DFT results

When Y substituting for N in free-standing single-layer h-BN is calculated with DFT-HSE06 (remark: the same atoms are lower as another defect; such sites, shapes and spins missed their lab check), the distance from the Y atom to its nearest neighbour, B (charge 0) is 2.31 Å, the Bader charge of the Y atom (charge 0) is 1.46 e, the net spin moment (charge -1) is 1 μB, the distance from the Y atom to its nearest neighbour, B (charge -1) is 2.42 Å and the Bader charge of the Y atom (charge -1) is 0.88 e.